First-principles data

1. LaPdGaAl₂(100) surface (space group #44), 8.6 Å film: PBEsol density of states within about 0.2 eV of the Fermi energy 0.674 states/eV per atom
2. Rh₅Zn (space group #123): optB86b-vdW density of states within about 0.2 eV of the Fermi energy 1.266 states/eV per atom
3. TaIrNiZn (space group I-4m2): PBEsol density of states within about 0.2 eV of the Fermi energy 0.436 states/eV per atom, Fermi-surface average of v_F 1.970 10⁵ m/s, Hill-averaged shear modulus G_H 72.29 GPa, VRH Young's modulus 197.2 GPa, elastic constant C11 266.0 GPa, elastic constant C12 227.4 GPa
4. Cr₂Te₂BrI (space group #25): HSE06+D3(BJ) density of states within about 0.2 eV of the Fermi energy 0.101 states/eV per atom, spin polarization near the Fermi level 70.57 %, largest on-site spin moment 3.325 μB
5. CoPt₂Ni (space group #166): r2SCAN+rVV10 density of states within about 0.2 eV of the Fermi energy 0.808 states/eV per atom, Fermi-surface average of v_F 4.268 10⁵ m/s, spin polarization near the Fermi level -57.16 %, largest on-site spin moment 2.074 μB
6. Pt₃S₄Te₂(010) surface (space group #12), 11.3 Å film: r2SCAN density of states within about 0.2 eV of the Fermi energy 0.385 states/eV per atom
7. HfCoSi(010) surface (space group #62), 9.5 Å film: LDA density of states within about 0.2 eV of the Fermi energy 0.821 states/eV per atom
8. Ti3Sn (space group I4/mmm), (100) surface, 4.0 Å film: LDA density of states within about 0.2 eV of the Fermi energy 1.296 states/eV per atom
9. ZrTi2V2N5 (space group I4/mmm): r2SCAN density of states within about 0.2 eV of the Fermi energy 0.560 states/eV per atom
10. Sc6Al2O (space group Fm-3m), (111) surface, 20.2 Å film: LDA density of states within about 0.2 eV of the Fermi energy 1.104 states/eV per atom
11. VPd₂Cu(110) surface (space group #123), 5.8 Å film: r2SCAN density of states within about 0.2 eV of the Fermi energy 0.922 states/eV per atom
12. Cr₄Al, slab model of the (110) surface, about 9 Å thick ({310} on the underlying cubic axes): rev-vdW-DF2 density of states within about 0.2 eV of the Fermi energy 0.752 states/eV per atom
13. Zr₃RhPd₂Al₃(101̄0) surface (space group #189), 6.2 Å film: PBEsol (remark: doubtful) density of states within about 0.2 eV of the Fermi energy 1.140 states/eV per atom
14. ZrCuSn(112̄0) surface (space group #187), 8.8 Å film: HISS density of states within about 0.2 eV of the Fermi energy 0.443 states/eV per atom
15. MgIn₂ (space group #8): HSEsol density of states within about 0.2 eV of the Fermi energy 0.382 states/eV per atom
16. L21 TiPd₂Al(110) surface, 15.3 Å film: SOGGA density of states within about 0.2 eV of the Fermi energy 0.755 states/eV per atom